| crystal | space group | functional | result |
|---|---|---|---|
| LaPtGe3 | P2/m | r²SCAN | mean Bader charge on lanthanum atoms 1.56 e; mean Bader charge on platinum atoms -1.21 e; mean Bader charge on germanium atoms -0.12 e |
| Mg3Rh2Cu | Cmmm | r²SCAN | mean Bader charge on magnesium atoms 1.57 e; mean Bader charge on rhodium atoms -1.87 e; mean Bader charge on copper atoms -0.97 e |
| BiPd₂Zn | P4/mmm, No. 123 | r²SCAN | mean Bader charge on palladium atoms -0.40 e; mean Bader charge on zinc atoms 0.49 e; mean Bader charge on bismuth atoms 0.32 e |
| C₁₃H₂₃BN₂ | P2₁, No. 4 | r²SCAN+rVV10 | mean Bader charge on carbon atoms 0.09 e; mean Bader charge on hydrogen atoms -0.02 e; mean Bader charge on boron atoms 1.91 e; mean Bader charge on nitrogen atoms -1.34 e |
| AlAuZr₂ | I4/mmm, No. 139 | r²SCAN | mean Bader charge on zirconium atoms 1.11 e; mean Bader charge on gold atoms -1.95 e; mean Bader charge on aluminum atoms -0.26 e |
| Cl₆Cs₂TiTl | P1̄, No. 2 | r²SCAN+U+rVV10 | mean Bader charge on cesium atoms 0.89 e; mean Bader charge on thallium atoms 0.75 e; mean Bader charge on titanium atoms 1.93 e; mean Bader charge on chlorine atoms -0.74 e |
| Ca2LaMg | P4mm | r²SCAN | mean Bader charge on calcium atoms 0.80 e; mean Bader charge on lanthanum atoms -0.26 e; mean Bader charge on magnesium atoms -1.34 e |
| Cu₈RhZn₆ | R3̄, No. 148 | r²SCAN | mean Bader charge on rhodium atoms -0.69 e; mean Bader charge on copper atoms -0.08 e; mean Bader charge on zinc atoms 0.22 e |
| MnRhPt3 | Cmcm | r²SCAN | mean Bader charge on manganese atoms 1.07 e; mean Bader charge on rhodium atoms -0.01 e; mean Bader charge on platinum atoms -0.35 e |
| HfTi3Rh6 | P21/m | r²SCAN | mean Bader charge on hafnium atoms 1.70 e; mean Bader charge on titanium atoms 1.50 e; mean Bader charge on rhodium atoms -1.03 e |
| In₃Sc₂ | P4/m, No. 83 | r²SCAN | mean Bader charge on scandium atoms 1.33 e; mean Bader charge on indium atoms -0.89 e |
| SrLaNi8B2 | P6/mmm | r²SCAN | mean Bader charge on strontium atoms 1.25 e; mean Bader charge on lanthanum atoms 1.42 e; mean Bader charge on nickel atoms -0.25 e; mean Bader charge on boron atoms -0.33 e |